Sc3Pd2 (R-3), Hf substituting for Sc (10-fold site), 1 in 18 by r2SCAN => substitutional energy 0.57 eV
rock-salt SnSe (Fm-3m), Ru substituting for Sn, 1 in 16 by LDA (remark: doubtful: it includes the strain energy of another functional's geometry) => substitutional energy 2.65 eV
Pd₅Au₄Ag₂ (P1̄), Cu atom occupying an Ag lattice site, 1 in 6 by r2SCAN => substitutional energy 0.12 eV
cubic Cu₃N, Ga atom occupying a Cu lattice site, 1 in 24 by SCAN+rVV10 (remark: doubtful: it includes the strain energy of another functional's geometry) => substitutional energy 0.43 eV
TaIrSi (F4̄3m), Os atom occupying an Ir lattice site, 1 in 16 by HSE06 (remark: doubtful: it includes the strain energy of another functional's geometry) => substitutional energy 1.93 eV
Y4SnPTe2 (P2/m), I substituting for Te (site 1 of 2), 1 in 8 by PBEsol => substitutional energy 0.39 eV
Sc8Se3S4 (C2/m), P substituting for S (site 3 of 3), 1 in 8 by GAM (remark: doubtful: it includes the strain energy of another functional's geometry) => substitutional energy 0.49 eV
Cu2CdGeSe4 (Pc), Ag substituting for Cd, 1 in 4 by HSE06 => substitutional energy 1.57 eV
Nb₃In (P4/mmm), Sn atom occupying an In lattice site, 1 in 8 by PBEsol => substitutional energy -0.41 eV
RbAg₃Se₂ (P3̄m1), Cl atom occupying a Se lattice site, 1 in 12 by MACE-MPA-0 (machine-learned potential) => substitutional energy 0.11 eV
L12 Ni₃Fe, Re atom occupying a Ni lattice site, 1 in 24 by PBEsol => substitutional energy 0.73 eV
La₃Ru₂Sn₇ (P2/m), Pb atom occupying a Sn lattice site (site 3 of 4), 1 in 14 by r2SCAN => substitutional energy 0.47 eV
MgCd₃Te₄ (P4̄3m), S atom occupying a Te lattice site, 1 in 16 by BLYP (remark: doubtful: it includes the strain energy of another functional's geometry) => substitutional energy -0.27 eV
Y₃O (R3̄c), Cl atom occupying an O lattice site, 1 in 8 by r2SCAN (remark: doubtful: two programs disagree under PBEsol) => substitutional energy 3.15 eV
Sc4AsTe3 (Cmmm), Sb substituting for As, 1 in 4 by SevenNet-0 (machine-learned potential) => substitutional energy 0.70 eV
Ir (I4/mmm), Sc on a lattice site, 1 in 36 by rev-vdW-DF2 (remark: doubtful: it includes the strain energy of another functional's geometry) => substitutional energy -2.25 eV
Pd₅Sn₂ (C2/c), In atom occupying a Sn lattice site, 1 in 8 by HSE06 => substitutional energy 0.18 eV
KNa₂Cu₃P₂ (R3̄m), Zn atom occupying a Cu lattice site, 1 in 12 by LDA (remark: doubtful: it includes the strain energy of another functional's geometry) => substitutional energy 0.35 eV
Th3P4-type La₃Te₄, Br atom occupying a Te lattice site, 1 in 16 by PBEsol => substitutional energy -0.04 eV
Pb₃Cd₅S₆Te₂ (Cm), P atom occupying a S lattice site (site 2 of 6), 1 in 12 by AM05 (remark: doubtful: it includes the strain energy of another functional's geometry) => substitutional energy 1.85 eV
alpha-Zn₃V₂O₈, Fe atom occupying a Zn lattice site (site 1 of 2), 1 in 6 by r2SCAN => substitutional energy 0.45 eV
MgIr₂In (Fm3̄m), Cd atom occupying a Mg lattice site, 1 in 8 by r2SCAN => substitutional energy 1.31 eV
In₅AlAs₆ (Pm), Sn atom occupying an In lattice site (site 5 of 5), 1 in 10 by LDA (remark: doubtful: it includes the strain energy of another functional's geometry) => substitutional energy 0.77 eV
In₅Ga₃Te₄Se₄ (P3m1), I atom occupying a Se lattice site (site 2 of 4), 1 in 12 by PET-OMat-S (machine-learned potential) (remark: doubtful: it includes the strain energy of another functional's geometry) => substitutional energy 0.40 eV
Fe3Ge (Fm-3m), Cr substituting for Ge, 1 in 8 by PBEsol (remark: doubtful) => substitutional energy 0.80 eV
HfPt2S3Se3 (P3m1), Bi substituting for Se (site 2 of 3), 1 in 12 by rVV10 => substitutional energy 2.41 eV
Cu3Au-type NbIr₃, Cu atom occupying a Nb lattice site, 1 in 8 by SevenNet-l3i5 (machine-learned potential) => substitutional energy 2.20 eV
Sr₂Pt₄GaAl₃ (C222), K atom occupying a Sr lattice site, 1 in 6 by HSE06 (remark: doubtful: it includes the strain energy of another functional's geometry) => substitutional energy 1.86 eV
1T-TiS₂, Rh atom occupying a Ti lattice site, 1 in 9 by SevenNet-l3i5+D3(BJ) (machine-learned potential) => substitutional energy 3.35 eV
Ta₄Mo₂RuCo (R3̄m), W atom occupying a Mo lattice site, 1 in 8 by PBEsol => substitutional energy 0.28 eV
B2 CoSi, Re atom occupying a Co lattice site, 1 in 16 by PBEsol => substitutional energy 0.65 eV
Ru₃CoNi₂Al₆ (Amm2), Au atom occupying a Ru lattice site (next to 8 Al, 2 Co, 1 Ni and 3 Ru), 1 in 6 by MACE-MPA-0 (machine-learned potential) => substitutional energy 0.74 eV